First-principles data

Formula & Symmetry & Theory & Result \\
\hline
hexagonal Zr6TiAs2 & #189 & DFT (r2SCAN) & average QTAIM atomic volume of Zr 18.5 Å^3; average QTAIM atomic volume of Ti 20.8 Å^3; average QTAIM atomic volume of As 26.3 Å^3 \\
Ba2Sr2Pd3 & C2/m & DFT (r2SCAN) & average QTAIM atomic volume of Ba 31.0 Å^3; average QTAIM atomic volume of Sr 25.6 Å^3; average QTAIM atomic volume of Pd 40.3 Å^3 \\
tetragonal MoRh5Ga4 & #123 & DFT (r2SCAN) & average QTAIM atomic volume of Mo 14.0 Å^3; average QTAIM atomic volume of Rh 16.1 Å^3; average QTAIM atomic volume of Ga 10.7 Å^3 \\
monoclinic Sc4Ru2In5 & #10 & DFT (r2SCAN) & average QTAIM atomic volume of Sc 11.9 Å^3; average QTAIM atomic volume of Ru 23.5 Å^3; average QTAIM atomic volume of In 27.6 Å^3 \\
rhombohedral Cs3Ir2O6 & #148 & DFT (r2SCAN) & average QTAIM atomic volume of Cs 34.5 Å^3; average QTAIM atomic volume of Ir 12.8 Å^3; average QTAIM atomic volume of O 14.7 Å^3 \\
Ni6Si2P & P-62m & DFT (r2SCAN) & average QTAIM atomic volume of Ni 10.6 Å^3; average QTAIM atomic volume of Si 11.1 Å^3; average QTAIM atomic volume of P 11.8 Å^3 \\
cubic Cs2NbBr6 & #225 & r2SCAN+rVV10 & average QTAIM atomic volume of Cs 36.6 Å^3; average QTAIM atomic volume of Nb 13.2 Å^3; average QTAIM atomic volume of Br 36.4 Å^3 \\
monoclinic Sr4Ir2Ga3 & #12 & DFT (r2SCAN) & average QTAIM atomic volume of Sr 23.4 Å^3; average QTAIM atomic volume of Ir 30.4 Å^3; average QTAIM atomic volume of Ga 28.6 Å^3 \\